{"formula": "amorphous Al2O3 surface with an OH density of 7.2 nm⁻²", "case": "reaction O-H* + MoO2Cl2 → O-MoO2Cl* + HCl at a full inhibitor layer of iodoethane (bound by EtI + H* → C2H5* + HI; 4.5 per nm²), less one molecule per cell,, in-plane cell area 1.11 nm², pressure of the gas 10 Pa", "xc": "transition-state theory on ωB97M-V//r²SCAN+rVV10", "remark": "not checked against measurements; one patch of a glass that a learned potential made; the slab has a lower form; with estimated vibrations", "log10(r_net / s⁻¹) per site at 250 °C, competing reactions neglected": 3.2, "log10(r_net / s⁻¹) per site at 400 °C, competing reactions neglected": 2.3, "log10(r_net / s⁻¹) per site at 550 °C, competing reactions neglected": 1.8}
{"formula": "amorphous HfO2 with 6.7 OH per nm²", "case": "reaction CH3O3S* + H2O → MeSO3H + OH* at a full inhibitor layer of methanesulfonic acid (bound by MeSO3H + OH* → CH3SO3* + H2O; 4.2 per nm²), 1.19 nm² cell, gas at 10 Pa", "xc": "transition-state theory on HSE06-D3(BJ)//r²SCAN+rVV10", "remark": "r2SCAN+rVV10 missed its lab check on layers' densities and losses; a higher saddle may lie on the way; an upper limit; one patch of a glass that a learned potential made; the loss may only thin the layer", "log10(r_net / s⁻¹) per site at 150 °C, competing reactions neglected": -19.8, "log10(r_net / s⁻¹) per site at 250 °C, competing reactions neglected": -15.8, "log10(r_net / s⁻¹) per site at 350 °C, competing reactions neglected": -13.1, "log10(r_net / s⁻¹) per site at 450 °C, competing reactions neglected": -11.1}
{"formula": "α-cristobalite SiO2(101) with 4.9 single silanols per nm²", "case": "reaction O-H* + SiMe3(NMe2) → O-SiMe3* + HNMe2 (SiMe3(NMe2) = (dimethylamino)trimethylsilane), 1.63 nm² cell, gas at 10 Pa", "xc": "transition-state theory on HSE06-D3(BJ)//r²SCAN+rVV10", "remark": "r2SCAN+rVV10 missed its lab check on sticking probabilities", "log10(r_net / s⁻¹) per site at 150 °C, competing reactions neglected": 0.5, "log10(r_net / s⁻¹) per site at 250 °C, competing reactions neglected": -0.1, "log10(r_net / s⁻¹) per site at 350 °C, competing reactions neglected": -0.5, "log10(r_net / s⁻¹) per site at 450 °C, competing reactions neglected": -0.8}
{"formula": "amorphous Si3N4 with 4.3 F and 4.3 NH per nm²", "case": "reaction Hf(NMe2)4 → Hf(NMe2)3* + NMe2* (opening one of the surface's Si-N bonds; Hf(NMe2)4 = tetrakis(dimethylamido)hafnium), 1.16 nm² cell, gas at 10 Pa", "xc": "transition-state theory on ωB97M-V//r²SCAN+rVV10", "remark": "r2SCAN+rVV10 missed its lab check on sticking probabilities; crowded by its periodic images; its edge-sharing tetrahedra may be unusually reactive; one patch of a glass that a learned potential made; the product can fall back, so it assumes a further step that takes 1 s; the saddle may be that of another motion; the slab has a lower form", "log10(r_net / s⁻¹) per site at 150 °C, competing reactions neglected": -0.2, "log10(r_net / s⁻¹) per site at 250 °C, competing reactions neglected": -3.4, "log10(r_net / s⁻¹) per site at 350 °C, competing reactions neglected": -5.6, "log10(r_net / s⁻¹) per site at 450 °C, competing reactions neglected": -7.2}
{"formula": "clean (111) facet of Cu", "case": "reaction [CH3S]* + Hf(NMe2)4 → NMe2* + [CH3S]Hf(NMe2)3 (Hf(NMe2)4 = tetrakis(dimethylamido)hafnium) at a full inhibitor layer of methanethiol (bound by MeSH → CH3S* + ½ H2; 6.1 per nm²), in-plane cell area 1.48 nm², pressure of the gas 10 Pa", "xc": "transition-state theory on r²SCAN+rVV10", "remark": "not checked against measurements; a lower path may exist; an unconfirmed saddle; the separated products may be too high; with estimated vibrations", "log10(r_net / s⁻¹) per site at 150 °C, competing reactions neglected": -24.8, "log10(r_net / s⁻¹) per site at 250 °C, competing reactions neglected": -21.1, "log10(r_net / s⁻¹) per site at 350 °C, competing reactions neglected": -18.5}
{"formula": "pristine TiN(100)", "case": "reaction Ru(EtCp)2 → C14H17Ru* + H* (by C-H scission, with the H going to the surface's N; Ru(EtCp)2 = bis(ethylcyclopentadienyl)ruthenium), in-plane cell area 1.16 nm², pressure of the gas 10 Pa", "xc": "transition-state theory on r²SCAN+rVV10", "remark": "this method missed its lab check on sticking probabilities; crowded by its periodic images; its electronic state is in doubt; the product can fall back, so it assumes a further step that takes 1 s; with estimated vibrations", "log10(r_net / s⁻¹) per site at 150 °C, competing reactions neglected": -9.2, "log10(r_net / s⁻¹) per site at 250 °C, competing reactions neglected": -10.2, "log10(r_net / s⁻¹) per site at 350 °C, competing reactions neglected": -10.8, "log10(r_net / s⁻¹) per site at 450 °C, competing reactions neglected": -11.2}
{"formula": "Si0.5Ge0.5(100)(2×1) at 1 ML Cl coverage (one Cl on each dimer atom)", "case": "reaction AsH3 → AsH2* + H*, in-plane cell area 1.22 nm², pressure of the gas 10 Pa", "xc": "transition-state theory on r²SCAN+rVV10", "remark": "this method missed its lab check on sticking probabilities; one random arrangement of the alloy; the product can fall back, so it assumes a further step that takes 1 s; with estimated vibrations", "log10(r_net / s⁻¹) per site at 150 °C, competing reactions neglected": -16.4, "log10(r_net / s⁻¹) per site at 250 °C, competing reactions neglected": -15.1, "log10(r_net / s⁻¹) per site at 350 °C, competing reactions neglected": -14.8, "log10(r_net / s⁻¹) per site at 450 °C, competing reactions neglected": -14.5}
{"formula": "clean (0001) facet of Ru", "case": "reaction Ru(EtCp)2 → C14H17Ru* + H* (by C-H scission; Ru(EtCp)2 = bis(ethylcyclopentadienyl)ruthenium) at a full inhibitor layer of hexamethyldisilazane (bound by SiMe3(NHSiMe3) → Si2C6H18N* + ½ H2; 1.9 per nm²), in-plane cell area 1.57 nm², pressure of the gas 10 Pa", "xc": "transition-state theory on optB88-vdW//r²SCAN+rVV10", "remark": "not checked against measurements; assumes that the H is carried off; with estimated vibrations", "log10(r_net / s⁻¹) per site at 150 °C, competing reactions neglected": -3.2, "log10(r_net / s⁻¹) per site at 250 °C, competing reactions neglected": -2.9, "log10(r_net / s⁻¹) per site at 350 °C, competing reactions neglected": -2.6}